crystal  space group  functional  result
AlNpO3  R-3c  DFT-r2SCAN  hole mass (in the ab plane) 7.8 m_e
Ba1 Co1 O5 Ru1  P-1, triclinic  r²SCAN+U  hole mass (at 20° from c) 1.1 m_e; hole mass (at 25° from [011]) 2.1 m_e; hole mass (at 3° from the normal to the bc plane) 3.1 m_e
Ag1 Ga2 Na1 S4  I-4, tetragonal  DFT-r2SCAN  hole mass (in the ab plane) 2.0 m_e; hole mass (along c) 9.5 m_e
Sc1 Si1 Te3  P-31m, trigonal  r²SCAN+rVV10  hole mass (in the ab plane) 0.32 m_e; hole mass (along c) 3.1 m_e
Pb5Te4Se  I4/mmm  r²SCAN+rVV10  hole mass (in the ab plane) 0.13 m_e; hole mass (along c) 0.27 m_e
Al1 La3 S7 Zn1  P63, hexagonal  DFT-r2SCAN  hole mass (in the ab plane) 1.3 m_e; hole mass (along c) 1.6 m_e
LiScVCl6  P-31c  r²SCAN+U  hole mass (in the ab plane) 18 m_e; hole mass (along c) 12 m_e
O10 Re2 Y3  C2/m, monoclinic  DFT-r2SCAN  hole mass (along [101]) 5.1 m_e; hole mass (along b) 6.5 m_e; hole mass (at 6° from [10−1]) 16 m_e
Ga2 Na3 Ni1 O6  C2/m, monoclinic  r²SCAN+U  hole mass (along b) 12 m_e; hole mass (at 10° from the normal to the ab plane) 18 m_e; hole mass (at 10° from a) 30 m_e
Na3TbY2Te6  C2/m  r²SCAN+rVV10  hole mass (along b) 0.38 m_e; hole mass (along a) 0.38 m_e; hole mass (normal to the ab plane) 2.4 m_e
Co1 Mg1 O6 Si2  C2/c, monoclinic  r²SCAN+U  hole mass (along c) 4.5 m_e; hole mass (along b) 48 m_e
Ce1 P2 Se6  P42/m, tetragonal  r²SCAN+rVV10  hole mass (in the ab plane) 5.2 m_e; hole mass (along c) 1.2 m_e
Cl6 Pb1 Tl2 V1  P-1, triclinic  r²SCAN+U+rVV10  hole mass (at 8° from b) 4.5 m_e; hole mass (at 14° from the normal to the bc plane) 21 m_e
Bi4 S9 Y2  P-3c1, trigonal  r²SCAN+rVV10  hole mass (in the ab plane) 0.41 m_e; hole mass (along c) 0.47 m_e
C13H14FNO2S2Si  P-1  r²SCAN+rVV10  hole mass (at 3° from a) 4.6 m_e; hole mass (along b) 45 m_e
La1 Li3 Sb2  P-3m1, trigonal  DFT-r2SCAN  hole mass (in the ab plane) 1.2 m_e; hole mass (along c) 0.18 m_e
Bi3 Cl4 Gd1 O4  Pmm2, orthorhombic  r²SCAN+rVV10  hole mass (along a) 0.91 m_e; hole mass (along b) 1.3 m_e; hole mass (along c) 48 m_e
Ag2 Rb2 Te4 Th1  C2/m, monoclinic  r²SCAN+rVV10  hole mass (along b) 0.26 m_e; hole mass (along a) 1.4 m_e; hole mass (normal to the ab plane) 17 m_e
As1 O6 Rb1 U1  C2/c, monoclinic  DFT-r2SCAN  hole mass (at 2° from the normal to the ab plane) 3.1 m_e; hole mass (along b) 3.5 m_e; hole mass (at 2° from a) 5.1 m_e
LiOsO2F2  P21/c  DFT-r2SCAN  hole mass (along c) 0.94 m_e; hole mass (along b) 9.2 m_e
C12H15BrN2O2  P21/m  r²SCAN+rVV10  hole mass (along b) 3.0 m_e; hole mass (at 3° from a) 20 m_e
C12H10Br2N2Zn  P-1, triclinic  r²SCAN+rVV10  hole mass (along [1−1−1]) 1.6 m_e; hole mass (at 25° from [111]) 3.1 m_e; hole mass (at 10° from [01−1]) 40 m_e
C10H18O10Sr  P-1, triclinic  r²SCAN+rVV10  hole mass (along a) 2.7 m_e
C16H15NO  P1, triclinic  r²SCAN+rVV10  hole mass (along a) 1.4 m_e